Calculated properties

## CCHO + O → CCO + OH reaction with all species adsorbed on Mo(111)
harmonic transition-state theory on optB88-vdW//rev-vdW-DF2 results
remark: the same calculation in rev-vdW-DF2 missed its lab check on barriers
log10 of the forward rate constant in s⁻¹ (200 °C, per site at unit coverages): -0.8
log10 of the forward rate constant in s⁻¹ (300 °C, per site at unit coverages): 1.6
log10 of the forward rate constant in s⁻¹ (400 °C, per site at unit coverages): 3.2
log10 of the backward rate constant in s⁻¹ (300 °C, per site at unit coverages): 4.6

## Cp ligand loss from Al(CH3CH(CH2)CH3)2(Cp)* to give Al(CH3CH(CH2)CH3)2* and adsorbed Cp on the Al/Ni-terminated (110) surface of NiAl
harmonic transition-state theory on RPBE//rev-vdW-DF2 results
remark: no saddle, as the path falls straight to the products; the reactant is unbound in this method, so this means little
log10 of the forward rate constant in s⁻¹ (200 °C): 12.9
log10 of the forward rate constant in s⁻¹ (300 °C): 12.7
log10 of the forward rate constant in s⁻¹ (400 °C): 12.6

## Ti(N(CH3)2)Cl2* dissociation to TiCl2* and N(CH3)2* on Al-terminated Al3Ti(110)
harmonic transition-state theory on optB88-vdW//rev-vdW-DF2 results
remark: the same calculation in rev-vdW-DF2 missed its lab check on barriers
log10 of the forward rate constant in s⁻¹ (200 °C): 3.3
log10 of the forward rate constant in s⁻¹ (300 °C): 5.0
log10 of the forward rate constant in s⁻¹ (400 °C): 6.2
log10 of the backward rate constant in s⁻¹ (300 °C, per site at unit coverages): 6.7

## B–N bond cleavage in adsorbed BN on Ru(10-15), leaving B* and N*
harmonic transition-state theory on optB88-vdW//rev-vdW-DF2 results
remark: the same calculation in rev-vdW-DF2 missed its lab check on barriers
log10 of the forward rate constant in s⁻¹ (200 °C): -2.9
log10 of the forward rate constant in s⁻¹ (300 °C): -0.2
log10 of the forward rate constant in s⁻¹ (400 °C): 1.8
log10 of the backward rate constant in s⁻¹ (300 °C, per site at unit coverages): 1.8

## reaction C2H4* → 2 CH2* on Ni-terminated δ-Ni2Si(100) (axes b < a < c)
harmonic transition-state theory on rev-vdW-DF2 results
remark: this method missed its lab check on barriers
log10 of the forward rate constant in s⁻¹ (200 °C): -5.9
log10 of the forward rate constant in s⁻¹ (300 °C): -2.8
log10 of the forward rate constant in s⁻¹ (400 °C): -0.6
log10 of the backward rate constant in s⁻¹ (300 °C, per site at unit coverages): 6.2
log10 of the reaction probability per collision from the gas (300 °C): -7.4

## the reaction Ta(NH)Cl4* → Ta(HCl)NCl3* on N-terminated ε-TaN(10-11)
harmonic transition-state theory on r2SCAN+rVV10//rev-vdW-DF2 results
remark: the same calculation in rev-vdW-DF2 missed its lab check on barriers; a bond is so stretched that an adsorbate may be little more than its pieces; the barrier may be too low, as DFT didn't follow the whole path; the barrier may be far too high, as the path may not begin at the reactant's lowest pose
log10 of the forward rate constant in s⁻¹ (200 °C): -15.4
log10 of the forward rate constant in s⁻¹ (300 °C): -10.4
log10 of the forward rate constant in s⁻¹ (400 °C): -6.8

## reaction Co(CH3NC(CH3)NCH2)(Me-amd)* → Co(Me-amd)* + CH3NC(CH3)NCH2* on Co(0001), Me-amd: N,N'-dimethylacetamidinate
harmonic transition-state theory on rev-vdW-DF2 results
remark: this method missed its lab check on barriers
log10 of the forward rate constant in s⁻¹ (200 °C): 4.4
log10 of the forward rate constant in s⁻¹ (300 °C): 6.2
log10 of the forward rate constant in s⁻¹ (400 °C): 7.4
log10 of the backward rate constant in s⁻¹ (300 °C, per site at unit coverages): 4.8

## elementary step SiH3Br* + * → SiH2Br* + H* on tetragonal WSi2(112) with Si termination
harmonic transition-state theory on rev-vdW-DF2 results
remark: this method missed its lab check on barriers
log10 of the forward rate constant in s⁻¹ (200 °C): 7.1
log10 of the forward rate constant in s⁻¹ (300 °C): 7.8
log10 of the forward rate constant in s⁻¹ (400 °C): 8.3
log10 of the backward rate constant in s⁻¹ (300 °C, per site at unit coverages): -1.8
log10 of the reaction probability per collision from the gas (300 °C): -4.3

## reaction Ir(acac)(CO)2* + O* → Ir(CH3C(O)CC(CH3)O)(CO)2* + OH* on Ir(211), acac: acetylacetonate
harmonic transition-state theory on RPBE//rev-vdW-DF2 results
log10 of the forward rate constant in s⁻¹ (200 °C, per site at unit coverages): -11.4
log10 of the forward rate constant in s⁻¹ (300 °C, per site at unit coverages): -7.1
log10 of the forward rate constant in s⁻¹ (400 °C, per site at unit coverages): -4.2
log10 of the backward rate constant in s⁻¹ (300 °C, per site at unit coverages): -9.9

## the reaction TiH(NH2)Cl* → Ti(NH2)Cl* + H* on N/Ti-terminated TiN(100)
harmonic transition-state theory on RPBE//rev-vdW-DF2 results
log10 of the forward rate constant in s⁻¹ (200 °C): 0.3
log10 of the forward rate constant in s⁻¹ (300 °C): 2.5
log10 of the forward rate constant in s⁻¹ (400 °C): 4.1
log10 of the backward rate constant in s⁻¹ (300 °C, per site at unit coverages): 9.4

## breakup of surface-bound CH3CHCH into an adsorbed CH3CCH fragment and one hydrogen adatom on the scandium/silicon-terminated (010) face of ScSi (c the shortest axis, b the longest)
harmonic transition-state theory on rev-vdW-DF2 results
remark: this method missed its lab check on barriers; the program warned about an electronic state
log10 of the forward rate constant in s⁻¹ (200 °C): 2.6
log10 of the forward rate constant in s⁻¹ (300 °C): 4.5
log10 of the forward rate constant in s⁻¹ (400 °C): 5.8
log10 of the backward rate constant in s⁻¹ (300 °C, per site at unit coverages): 6.3

## the reaction CHCHCHCHC* → CHCCHCHC* + H* on Al-terminated γ-TiAl(110)
harmonic transition-state theory on optB88-vdW//rev-vdW-DF2 results
remark: the same calculation in rev-vdW-DF2 missed its lab check on barriers; the surface itself rearranges
log10 of the forward rate constant in s⁻¹ (200 °C): -1.2
log10 of the forward rate constant in s⁻¹ (300 °C): 1.3
log10 of the forward rate constant in s⁻¹ (400 °C): 3.0
log10 of the backward rate constant in s⁻¹ (300 °C, per site at unit coverages): -1.0

## chlorine transfer from adsorbed SiCl2I2 to the Si-terminated (10-11) surface of hexagonal MoSi2 to form adsorbed SiClI2
harmonic transition-state theory on rev-vdW-DF2 results
remark: this method missed its lab check on barriers; an earlier saddle may be higher
log10 of the forward rate constant in s⁻¹ (200 °C): 9.5
log10 of the forward rate constant in s⁻¹ (300 °C): 10.2
log10 of the forward rate constant in s⁻¹ (400 °C): 10.6
log10 of the reaction probability per collision from the gas (300 °C): -1.9

## CH2CHCHCH2O + O → CH2CHCHCHO + OH reaction with all species adsorbed on Rh(111)
harmonic transition-state theory on RPBE//rev-vdW-DF2 results
remark: a lower path, on which other bonds change too, may exist; only an estimate, as no saddle converged
log10 of the forward rate constant in s⁻¹ (200 °C, per site at unit coverages): 1.3
log10 of the forward rate constant in s⁻¹ (300 °C, per site at unit coverages): 3.4
log10 of the forward rate constant in s⁻¹ (400 °C, per site at unit coverages): 5.0
log10 of the backward rate constant in s⁻¹ (300 °C, per site at unit coverages): 0.3

## the reaction cyclo[CH(SiCl3)CHCHCHCH]* → (Cp)* + SiCl3* on Si-terminated C49-TiSi2(021) (axes a < c < b)
harmonic transition-state theory on r2SCAN+rVV10//rev-vdW-DF2 results
remark: the same calculation in rev-vdW-DF2 missed its lab check on barriers; a much lower path may exist; DFT didn't follow the whole path
log10 of the forward rate constant in s⁻¹ (200 °C): -2.1
log10 of the forward rate constant in s⁻¹ (300 °C): 0.7
log10 of the forward rate constant in s⁻¹ (400 °C): 2.6
log10 of the backward rate constant in s⁻¹ (300 °C, per site at unit coverages): -2.1
log10 of the reaction probability per collision from the gas (300 °C): -7.0

## elementary step CH3C(CH)CH2* → CH3C(CH)CH* + H* at the Al/Rh-terminated (110) surface of RhAl
harmonic transition-state theory on optB88-vdW//rev-vdW-DF2 results
remark: the same calculation in rev-vdW-DF2 missed its lab check on barriers
log10 of the forward rate constant in s⁻¹ (200 °C): 8.0
log10 of the forward rate constant in s⁻¹ (300 °C): 9.0
log10 of the forward rate constant in s⁻¹ (400 °C): 9.6
log10 of the backward rate constant in s⁻¹ (300 °C, per site at unit coverages): 9.2